DFT results

Calculations on orthorhombic Mg2SiO4 (dimagnesium silicate) (Cmc21, orthorhombic) with r²SCAN yield an electron mass (along a) of 0.34 m_e, an electron mass (along b) of 0.42 m_e and an electron mass (along c) of 0.43 m_e.